{"compound": "Rh2CoRuAl4", "space_group": "R-3m, rhombohedral", "method": "PBEsol", "elastic stiffness c33 [GPa]": 386.1, "elastic stiffness c44 [GPa]": 120.1, "ν (Hill average)": 0.253, "isotropic aggregate V_P [km s⁻¹]": 6.960, "transverse sound velocity v_t of the polycrystalline aggregate [km s⁻¹]": 4.003, "Θ_D (elastic) [K]": 567.5}
{"compound": "ordered HgGe0.5Si0.5As2", "space_group": "Fmm2, orthorhombic", "method": "r2SCAN", "density of states within about 0.2 eV of the Fermi energy [states/eV per atom]": 0.165}
{"compound": "ordered Hf0.75Zr0.25S2", "space_group": "R-3m, rhombohedral", "system": "+2.4% [1-100] uniaxial strain", "method": "SevenNet-l3i5+D3(BJ) (machine-learned potential)", "elastic strain energy [meV atom⁻¹]": 4.467, "uniaxial stress (tension positive) [GPa]": 2.698}
{"compound": "brannerite-type ZnV2O6", "space_group": "C2/m, monoclinic", "system": "+1% [001] uniaxial strain", "method": "r2SCAN", "average electron effective mass [m0]": 1.75}
{"compound": "Nb2Ti4Ta3", "space_group": "P-3m1", "method": "MS-PBEl", "calculated bandgap [eV]": 0.00}
{"compound": "C49 ZrSi2", "system": "under an applied pressure of 15 GPa", "method": "rSCAN", "density of states within about 0.2 eV of the Fermi energy [states/eV per atom]": 0.173}
{"compound": "In5P3As2", "space_group": "C2", "method": "r2SCAN", "atomic volume [Å³/atom]": 26.8}
{"compound": "MgSnAs2", "space_group": "Cm, monoclinic", "method": "HSEsol", "density of states within about 0.2 eV of the Fermi energy [states/eV per atom]": 0.032}
{"compound": "NbSeS", "space_group": "R-3m, rhombohedral", "method": "vdW-DF-cx", "density of states within about 0.4 eV of the Fermi energy [states/eV per atom]": 0.526}
{"compound": "MgCu2GeSe4", "space_group": "I-4", "method": "r2SCAN", "enthalpy of formation [eV atom⁻¹]": -0.58}
{"compound": "ZrSnPtS6", "space_group": "P3m1, trigonal", "method": "rev-vdW-DF2", "hole conductivity effective mass (directional harmonic mean) [m0]": 1.327}
{"compound": "SrMgPd2Hg", "space_group": "I-4m2, tetragonal", "method": "TM", "density of states within about 0.2 eV of the Fermi energy [states/eV per atom]": 0.380}
{"compound": "Sm2NiZnO6", "space_group": "C2/m", "method": "PBEsol", "atomic volume [Å³/atom]": 10.8}
{"compound": "Ti3VCrN5", "space_group": "R3m", "method": "optB86b-vdW", "remark": "doubtful: it includes the strain energy of another functional's geometry", "enthalpy of formation [eV atom⁻¹]": -1.52}
{"compound": "InSbO4", "space_group": "Cmmm, orthorhombic", "method": "SG4", "Θ_D (elastic) [K]": 481.8}
{"compound": "In5N2Sb3", "space_group": "Imm2", "system": "at 1 GPa", "method": "PET-OMat-S (machine-learned potential)", "atomic volume [Å³/atom]": 23.8}